Calculated properties

compound & space group & case & functional & remark & energy released on relaxing charge state +2 from the equilibrium geometry of charge state +1 to its own [eV] & HR factor, q = +2, starting at the q = +1 geometry & energy of the effective phonon mode at charge +2, 1D configuration coordinate for the +2/+1 transition [meV] & energy released on relaxing charge state +1 from the equilibrium geometry of charge state +2 to its own [eV] & HR factor, q = +1, starting at the q = +2 geometry & energy of the effective phonon mode at charge +1, 1D configuration coordinate for the +2/+1 transition [meV] \\
\hline
InGaZnO$_{4}$ & P2/m, No. 10 & tin-vacancy pair ($\mathrm{Sn_{In}}$–$\mathrm{V_{O}}$), ordered cation sublattice, sites In(6 O, d̄ = 2.19 Å) and O(3 In + 1 Zn, d̄ = 2.12 Å), M = 1 μB at q = +2 and 0 μB at q = +1 & DFT (r2SCAN) & one charge is never the lowest (negative U); the pair isn't bound at some charges; such values missed their lab check & 0.91 & 45 & 16 & 0.79 & 36 & 16 \\